r2SCAN+rVV10 run on Q³ α-cristobalite SiO2(101) surface (4.9 SiOH nm⁻²), band of the Si-O stretch of OH bonded to Si (mixed with the torsion of OH bonded to Si; motion of the slab's own bonds; 2 modes per cell) at the reacting site after the step O-H* + Hf(NEtMe)4 → O-Hf(NEtMe)3* + HNEtMe, supercell cross-section 1.6 nm² (remark: the product may have lower forms) finished: ⟨d⟩ of the stretching bonds = 1.607 angstrom, Cartesian interatomic force constant along the bond = 28.6 eV/Å², weight of the assigned motion in the band = 38 %
rev-vdW-DF2 run on Si(001)-(2×1):H surface (termination intact outside the sites involved), band of the Ge-Si stretch of SiH3 bonded to Ge (mixed with the motion of the slab's own bonds; one mode per cell) at the reacting site after the step Si2H6(g) → SiH3* + SiH3* (at the two atoms of one dimer (bare Si and bare Ge)), supercell cross-section 2.4 nm² (remark: the product may have lower forms) finished: ⟨d⟩ of the stretching bonds = 2.387 angstrom